Simulation summary

[r²SCAN-L] Sc2PBi (R-3m), Zr substituting for Sc, 1 in 14: N(E) within ~0.4 eV of EF = 0.389 states/eV per atom
[HSE06] Ba2Pt3Zn6 (P31m), neutral H_i, 33-atom cell: N(E) within ~0.4 eV of EF = 0.305 states/eV per atom
[vdW-DF-C09] CoPdNi5 (R3m), (11-20) face, 3.8 Å film: work function Φ = 4.43 eV
[GW (G0W0@r²SCAN)] Ag4TaNb3O12 (Im-3m): calculated band gap = 2.64 eV
[r²SCAN+SOC] SrZrPd2 (P4/mmm), (110) face, 4.8 Å film (remark: doubtful): N(E) within ~0.2 eV of EF = 0.674 states/eV per atom
[TASK] HfTa2NbC4 (Pmm2): N(E) within ~0.4 eV of EF = 0.289 states/eV per atom
[GAM] TiAlCu3 (R3m): magnetic moment per atom = 0.03 μB/atom
[PET-MAD-S 1.6 (machine-learned potential)] ZrNbV4Ir2 (Pm): atomic volume = 15.3 Å3/atom
[AM05] PdAl5 (I4/mcm), neutral V_Pd, 48-atom cell: N(E) within ~0.4 eV of EF = 0.304 states/eV per atom
[r2SCAN] AuSnSbTe3 (P21/m): calculated minimum direct band gap = 0.795 eV
[MACE-MPA-0 (machine-learned potential)] Co5Al5Ga (Imm2): speed of sound (shear waves, polycrystal) = 3.986 km/s, elastic Debye temperature θD = 568.9 K
[MACE-MPA-0 (machine-learned potential)] MgSn5 (P-62m), (10-10) face, 19.7 Å film: surface energy γ = 0.30 J/m²
[r2SCAN] TaNbSn (I4mm), neutral V_Nb, 27-atom cell: average displacement of first-nearest-neighbor atoms away from the defect site = -0.008 angstrom, maximum atomic displacement in the host lattice = 0.078 angstrom
[LDA] Pd2Al (Pnma), (001) face, 11.7 Å film: N(E) within ~0.2 eV of EF = 0.419 states/eV per atom
[PBEsol] Ta3N5 (tritantalum pentanitride) (Cmcm), vanadium substitutional on Ta (site 2 of 2), 1 in 18: ΔE_sub = 1.51 eV
[rev-vdW-DF2] ZrMo2Se6 (P-31c): E_f = -0.71 eV/atom
[HISS] Si2GeSn (P-3m1), neutral Si_Sn, 32-atom cell: calculated largest Eg near the Fermi energy = 0.824 eV, calculated E_gap (HOMO-LUMO) = 0.824 eV
[r2SCAN] TaRuRh2 (Cmcm): mass per unit volume = 14.01 g/cc, average nearest-neighbor distance ⟨dNN⟩ = 2.697 angstrom, lattice parameter a = 5.471 angstrom, cell length b = 9.607 angstrom, length of lattice vector c = 4.400 angstrom, mean nearest-neighbour (NN) distance of rhodium for a coordination number of 12 = 2.734 angstrom
[r2SCAN] Pd5CuAs (P4/mmm), Si_As, 1 in 4: N(E) within ~0.4 eV of EF = 0.552 states/eV per atom
[LDA] CdI2-type vanadium dibromide (P-3m1), ultrathin sheet, 4 layers (remark: not the ground state): magnetic moment per atom = 1.00 μB/atom
[HSEsol] GaAlNAs (P2221), (110) face, 3.6 Å film (remark: doubtful: this k-mesh is coarse for a metal): EA = 3.06 eV
[SevenNet-0 (machine-learned potential)] bixbyite lanthanum(III) oxide: E_f = -3.51 eV/atom; vs measured: La2O3 (hexagonal, P-3m1): formation enthalpy -1794.2 kJ/mol, or -3.7191 eV/atom
[r2SCAN] AuCd-type NbPt, (100) face, 9.2 Å film: average nearest-neighbor distance ⟨dNN⟩ = 2.730 angstrom, z_max − z_min of the slab's atomic positions = 7.024 angstrom, separation of the closest pair of atoms = 2.705 angstrom
[r2SCAN] Ir8Co (I4/mmm): incompressibility = 366 GPa
[PBEsol] CuRh5Al9 (R3): atomic volume = 15.1 Å3/atom
[HSE06] Nb5Ge (Cmmm), (010) face, 13.5 Å film: N(E) within ~0.2 eV of EF = 0.739 states/eV per atom
[HSE06+D3(BJ)] Hf2TiTe6 (R-3), ultrathin sheet, 2 layers: calculated band gap = 0.00 eV
[HSE06] Sc3AlO6 (C2/m), Y_Sc (5-fold site), 1 in 12: lattice parameter a = 9.177 angstrom, cell length b = 5.345 angstrom, length of lattice vector c = 5.125 angstrom, average distance from the impurity site to the 5 nearest atoms = 2.277 angstrom, volumetric strain based on volume per atom = 0.901 %
[MACE-MPA-0 (machine-learned potential)] ZB indium(III) phosphide: longitudinal acoustic velocity (polycrystalline average) = 4.856 km/s, speed of sound (shear waves, polycrystal) = 2.510 km/s, elastic Debye temperature θD = 279.8 K; vs measured: longitudinal speed of sound 5.13 km/s (zincblende, 300 K), transverse speed of sound 3.1 km/s (zincblende, 300 K), Debye temperature 321 K (zincblende, 300 K)
[HSE06] LiMgH3 (R-3): atomic volume = 9.5 Å3/atom
[rVV10] SO3 (sulfuric anhydride) (P21/c), Sn_S, 1 in 8: M_tot per cell = 2 Bohr magnetons, highest spin magnetic moment among all atomic sites = 0.798 Bohr magnetons
[PBEsol] Co2Cu5 (Immm), (100) face, 3.7 Å film: surface energy γ = 2.15 J/m²